Compound  Theory  Remark  Reaction energy (each species adsorbed separately) [eV]
decomposition of surface-bound AlF₃ to surface-bound AlF₂ and fluorine adatom on Rh(100)  rev-vdW-DF2  this method puts whole depositions too far uphill  0.74
the reaction cyclo[CCH2CH2CHCHCH2CH2CH]* + O* → cyclo[CCCH2CH2CHCHCH2CH2]* + OH* on Ir(100)  RPBE//rev-vdW-DF2  not checked against measurements  -0.74